First-principles data

When Sn substituting for Al in VCr2AlO6 (R3) (1 in 4) is calculated with DFT-PBE (remark: not the ground state), the lattice parameter along the a axis is 5.041 Å, the lattice parameter c is 13.67 Å, the average distance from the impurity site to the 6 nearest atoms is 2.084 Å and the relative change in mean atomic volume is 3.103 %.
When a (0001) slab of ScCd₃ (P6₃/mmc) (9.6 Å slab) is calculated with rev-vdW-DF2 (remark: doubtful: it includes the strain energy of another functional's geometry), the specific surface energy is 1.0 J/m^2.
When Sb_Se (site 1 of 2) in beta-NaFeO2-type LiGaSe₂ (1/16 substitution) is calculated with PET-OMat-S (machine-learned potential), the ΔE_sub is 2.3 eV.
We ran DFT-PBEsol on neutral Va_O (site 3 of 7) in orthorhombic La₂Ti₂O₇ (Cmc2₁) (44 atoms per supercell) (remark: doubtful) and found that its net spin magnetic moment per cell is 0.222 μB and its largest atomic spin magnetic moment is 0.021 μB.
When Br_Se (site 1 of 2) in KNaLi₂Se₂ (P4mm) (1/8 substitution) is calculated with DFT-PBE, the lattice parameter along the a axis is 4.363 Å, the lattice parameter c is 7.696 Å, the average distance from the impurity site to the 4 nearest atoms is 2.730 Å and the relative change in mean atomic volume is 6.209 %.
When WMoS2Se2 (Pm) is calculated with r²SCAN+D3(BJ), the atomic volume is 19 A^3/atom.
We ran MACE-MPA-0 (machine-learned potential) on neutral Te_Hf in HfMoSe₃Te (P3m1) (24-atom cell, μi = μi(pure element)) (remark: doubtful: it includes the strain energy of another functional's geometry) and found that its formation energy is 3.8 eV.
We ran PBE0@PBE on a (112̄0) slab of ordered AlAs₀.₅Sb₀.₅ (R3m) (10.6 Å slab) and found that its calculated direct gap Eg,dir is 2.250 eV.